Calculated properties

H-covered (0001̄) surface of 4H-SiC, reaction SiHCl(g) + H* → SiH2Cl* (insertion in a surface bond) at a surface C atom, 0.98 nm² surface cell
functional: r²SCAN+rVV10
Si-C internuclear distance across the new bond in the optimized product structure: 1.85 Å
Si-H internuclear distance across the new bond in the optimized product structure: 1.48 Å

Si(111) with every top Si atom bearing a single H, etch step (*Si)3SiH + CF2(g) → (*Si)2SiH-CF2-*Si (CF2 inserting into the Si-Si back bond), 1.15 nm² surface cell
functional: r²SCAN+rVV10
length of the new Si-C bond in the product (shorter of two): 1.87 Å
length of the new Si-C bond in the product (longer of two): 1.97 Å